Task: estimate the Boltzmann equation in r2SCAN+U result for NdCr19O48 (R3) (temperature: 150).
Answer: mean relative phonon linewidth at 150 K (BTE, r2SCAN+U) 2.20 %

Q: What does Boltzmann equation in r2SCAN+U give for CuMoO4 (copper molybdate) (#14) (temperature: 150)?
A: The mean relative phonon linewidth at 150 K (BTE, r2SCAN+U) is 2.44 % and the coherence fraction κC/κL at 150 K (r2SCAN+U, BTE) is 19.94 %.